Simulation summary

crystal & space group & system & theory & remark & result & experimental value \\
\hline
trigonal Pb$_2$CaI$_6$ & P3m1, no. 156 & - & DFT-LDA & - & hole mass (harmonic mean over directions) 0.642 m_e & - \\
LaYH6O6 & P-6 & -1.2% biaxial strain in the (0001) plane & DFT (PBE) & - & hole mass (harmonic mean over directions) 1.026 m_e & - \\
rocksalt zinc oxide & - & - & PBE+D3(BJ) & doubtful & hole mass (harmonic mean over directions) 0.766 m_e & ZnO (wurtzite, P63mc): hole mass 0.59 m_e \\
monoclinic ZrPtS$_4$ & P2/m, no. 10 & +1.5% uniaxial strain along [010] & vdW-DF-C09 & - & hole mass (harmonic mean over directions) 0.493 m_e & - \\
orthorhombic BaSrZn$_2$O$_2$S$_2$ & Amm2, no. 38 & -0.75% biaxial strain in the (001) plane & r2SCAN+rVV10 & - & hole mass (harmonic mean over directions) 0.692 m_e & - \\
Ga5AlSb6 & P3m1 & at 1.5 GPa & DFT (PBE) & - & hole mass (harmonic mean over directions) 0.054 m_e & - \\
hexagonal Ca$_2$H$_3$PO$_6$ & P-62m, no. 189 & +2.4% uniaxial strain along [0001] & DFT (PBEsol) & doubtful & hole mass (harmonic mean over directions) 1.412 m_e & - \\
rutile germanium dioxide & - & -1% biaxial strain in the (001) plane & LAK & - & hole mass (harmonic mean over directions) 1.327 m_e; energy relative to the unstrained cell 2.789 meV/atom; mean in-plane stress, positive in tension -4.227 GPa & - \\
trigonal ordered Ga$_{0.75}$Al$_{0.25}$P & P3m1, no. 156 & +2% uniaxial strain along [0001] & DFT-LDA & - & hole mass (harmonic mean over directions) 0.269 m_e; energy relative to the unstrained cell 4.279 meV/atom; uniaxial stress, positive in tension 3.410 GPa & - \\
AgCuO & Cmme & - & DFT-LDA & doubtful: the gap is so narrow that the bands may be inverted & hole mass (harmonic mean over directions) 0.218 m_e & - \\
monoclinic ordered AlSe$_{0.75}$S$_{0.25}$ & Cm, no. 8 & - & DFT-LDA & - & hole mass (harmonic mean over directions) 0.429 m_e & - \\
tetragonal KLaSn$_2$O$_6$ & P4/mmm, no. 123 & - & revTPSS & doubtful & hole mass (harmonic mean over directions) 1.956 m_e & - \\
cubic lanthanum aluminate & Pm-3m, no. 221 & +0.5% biaxial strain in the (001) plane & LAK & doubtful & hole mass (harmonic mean over directions) 0.940 m_e & - \\
cubic ZnIn2S4 & Fd-3m & - & GLLB-SC & - & hole mass (harmonic mean over directions) 0.975 m_e & - \\
cubic BaSrHfTiO$_6$ & F-43m, no. 216 & - & DFT (PBE) & doubtful & hole mass (harmonic mean over directions) 1.215 m_e & - \\
HfPtSe4 & P2/m & - & r2SCAN+rVV10 & - & hole mass (harmonic mean over directions) 0.372 m_e & - \\
B2NP & R3m & - & r2SCAN meta-GGA & - & hole mass (harmonic mean over directions) 0.283 m_e & - \\
rhombohedral Pb$_4$SnSe$_4$Te & R3m, no. 160 & - & vdW-DF-C09 & doubtful & hole mass (harmonic mean over directions) 0.102 m_e & - \\
monoclinic ordered Cd$_{0.75}$Zn$_{0.25}$Se & P2$_1$, no. 4 & +1% uniaxial strain along [001] & DFT (PBEsol) & - & hole mass (harmonic mean over directions) 0.184 m_e; energy relative to the unstrained cell 0.321 meV/atom; uniaxial stress, positive in tension 0.481 GPa & - \\
tetragonal Be$_3$CoO$_4$ & I-42m, no. 121 & - & DFT (PBEsol) & - & hole mass (harmonic mean over directions) 4.953 m_e; largest spin moment on one atom 2.375 μB & - \\
trigonal In$_2$Ga$_2$SSe$_3$ & P3m1, no. 156 & -2% biaxial strain in the (0001) plane & vdW-DF & - & hole mass (harmonic mean over directions) 0.345 m_e & - \\
orthorhombic Hf$_3$GeO$_8$ & Pmm2, no. 25 & at 6 GPa & DFT (PBEsol) & doubtful & hole mass (harmonic mean over directions) 1.633 m_e & - \\
triclinic KLi$_2$AuO$_2$ & P1, no. 1 & - & vdW-DF-C09 & doubtful: it relaxed to a cell whose proportions differ from the given one's by over 8% & hole mass (harmonic mean over directions) 3.049 m_e; energy relative to the I4mm order 54.52 meV/atom & - \\
tetragonal ZnSn$_3$O$_4$ & I4mm, no. 107 & +2% uniaxial strain along [001] & PBE+D3(BJ) & - & hole mass (harmonic mean over directions) 1.147 m_e; energy relative to the unstrained cell 0.420 meV/atom; uniaxial stress, positive in tension 0.630 GPa & - \\